Q: What does PBE give for Al2 Co1 in P2/m?
A: The smallest interatomic separation is 2.468 Å.

Q: What does PBE give for Al1 Cu5 in C2/m?
A: The smallest interatomic separation is 2.551 Å.

Task: estimate the PBE result for ordered GaP0.25As0.75 in Cm.
Answer: smallest interatomic separation 2.393 Å

Q: What does PBEsol give for In1 N6 Sc5 in C2/m?
A: The smallest interatomic separation is 2.190 Å.